Computed values

Within PET-OMAD-S (machine-learned potential), intermetallic Ca2Pb (space group Fm-3m) is found to have a longitudinal wave velocity of the polycrystalline aggregate of 3.164 km/s, a polycrystalline transverse sound velocity of 1.739 km/s and a Debye temperature from elastic wave velocities of 175.6 K.
Within PET-MAD-S 1.6 (machine-learned potential), ordered Sc0.5In0.5N (space group P-4m2) (under uniaxial strain of -1.2% in the [001] direction) is found to have a cell volume per atom of 15.1 Å3/atom.